crystal, space group, functional, other spins edge below the valence band top [eV], other spins edge above the conduction band bottom [eV]
UK2Cl4F2, P-1, r²SCAN+U, 1.58, 0.65
KNaWF6, P-31c, r²SCAN+U, 3.90, 0.93
cesium sodium titanium fluoride Cs2NaTi3F12, R-3m, r²SCAN+U, 4.59, 0.67
europium silver tungsten oxide EuAgW2O8, C2/m, r2SCAN meta-GGA, 0.04, 3.00
thallium uranium selenide Tl2U2Se5, Cmce, r²SCAN+rVV10, 0.15, 0.77
cesium lanthanum neptunium sulfide Cs4La3NpS8, R-3m, r²SCAN+rVV10, 1.72, 0.11
strontium cobalt fluoride Sr2CoF6, P21/c, r²SCAN+U, 0.59, 1.24
In2VBr4, Pbam, r²SCAN+U+rVV10, 0.60, 0.07
barium copper manganese chloride BaCu2MnCl8, C2/m, r²SCAN+U+rVV10, 0.38, 3.79
C12H20N14Ni, P-1, r²SCAN+rVV10, 0.03, 0.02
barium yttrium tungsten oxide Ba2YWO6, P42/m, r²SCAN+U, 2.34, 0.43
C28H40Cl4N2Nb, P1, r²SCAN+rVV10, 0.74, 0.37
Yb2(C3H2O6)3·6H2O, R32, r²SCAN+rVV10, 0.02, 3.87
BaCa2F7, C2/m, r2SCAN meta-GGA, 0.19, 7.81
C6H14Cl2CuN6O4, P21/c, r²SCAN+rVV10, 0.73, 2.92
sodium uranium bromide NaUBr4, C2/m, r²SCAN+rVV10, 2.81, 0.66
K2In2RuO6, C2/m, r2SCAN meta-GGA, 0.69, 1.51
U(PO4)Cl, Cmcm, r²SCAN+U, 1.00, 0.96
CuCoV2O7, P1, r²SCAN+U, 0.11, 1.22
strontium europium niobium oxide Sr2EuNbO6, P21/c, r2SCAN meta-GGA, 0.82, 2.57
C16H24Cl4CuN2, C2, r²SCAN+rVV10, 0.39, 2.51
lanthanum zinc rhodium oxide La2ZnRhO6, P21/c, r2SCAN meta-GGA, 0.15, 1.87
C32H28N6NiO4, P-1, r²SCAN+rVV10, 0.52, 0.10
CuN2O6, P-1, r²SCAN+U+rVV10, 0.09, 1.29